Within r2SCAN with HSE06's shift, amorphous Zr55Si38Al7 oxynitride with 34% N (remark: a learned potential made the glass) is found to have a computed optical band gap E$_{g}$ from the Tauc plot of 3.83 eV and a refractive index at a wavelength of 633 nm of 2.155.
Within r2SCAN with HSE06's shift, amorphous Ge10Te83S7 (remark: a learned potential made the glass; this method failed a lab check: Tauc gap, between like materials) is found to have a computed optical band gap E$_{g}$ from the Tauc plot of 0.632 eV.
melt-quenched amorphous Al$_{0.57}$La$_{0.22}$Hf$_{0.21}$O$_{x}$N$_{y}$ (N/(N+O) = 0.2) was studied in r2SCAN with HSE06's shift (remark: a learned potential made the glass), where its computed optical band gap E$_{g}$ from the Tauc plot equals 4.41 eV and its refractive index at a wavelength of 633 nm equals 1.976.
melt-quenched amorphous Al$_{0.43}$Te$_{0.57}$O$_{1.785}$ was studied in r2SCAN with HSE06's shift (remark: a learned potential made the glass), where its computed optical band gap E$_{g}$ from the Tauc plot equals 3.73 eV and its refractive index at a wavelength of 633 nm equals 1.971.
Within DFT-HSE06, amorphous Ge31As27Te34.4Se7.6 (remark: a learned potential made the glass) is found to have a computed bandgap without tail states of 1.40 eV.
amorphous Zn59Al23Zr18 oxide was studied in r2SCAN with HSE06's shift (remark: a learned potential made the glass), where its refractive index at a wavelength of 633 nm equals 1.943.
melt-quenched amorphous La$_{0.58}$Al$_{0.08}$Te$_{0.34}$O$_{1.67}$ was studied in r2SCAN+rVV10 (remark: a learned potential made the glass), where its density ρ equals 5.709 g/cm3, its elastic modulus (E) equals 61.3 GPa, its average cation coordination equals 5.64, its bond length (mean) equals 2.328 Å and its formation energy equals -2.75 eV atom⁻¹.
amorphous Si53Mg47 oxynitride with 43% N was studied in r2SCAN+rVV10 (remark: a learned potential made the glass), where its density ρ equals 2.870 g/cm3, its elastic modulus (E) equals 142 GPa, its average cation coordination equals 4.35, its bond length (mean) equals 1.889 Å and its formation energy equals -2.16 eV atom⁻¹.
Within r2SCAN+rVV10, melt-quenched amorphous Ge$_{11}$Sb$_{9}$Se$_{75}$Si$_{5}$ (remark: a learned potential made the glass) is found to have a density ρ of 4.281 g/cm3, an elastic modulus (E) of 13.8 GPa, a mean coordination number of 2.42, a bond length (mean) of 2.419 Å and a formation energy of -0.142 eV atom⁻¹.
melt-quenched amorphous As$_{22}$Ge$_{12}$Te$_{66}$ was studied in a learned potential, where its density ρ equals 5.341 g/cm3, its atomic density (N) equals 29.40 atoms/nm³ and its mean coordination number equals 2.602.
Within r2SCAN+rVV10, melt-quenched amorphous Hf$_{0.61}$Si$_{0.39}$O$_{x}$N$_{y}$ (N/(N+O) = 0.24) (remark: a learned potential made the glass) is found to have a density ρ of 7.229 g/cm3, an elastic modulus (E) of 138 GPa, an average cation coordination of 5.35, a bond length (mean) of 1.991 Å and a formation energy of -2.90 eV atom⁻¹.
amorphous Sn43In26Al20Zn11 oxide was studied in r2SCAN+rVV10 (remark: a learned potential made the glass), where its density ρ equals 6.037 g/cm3, its elastic modulus (E) equals 127 GPa, its average cation coordination equals 5.34, its bond length (mean) equals 2.037 Å and its formation energy equals -2.02 eV atom⁻¹.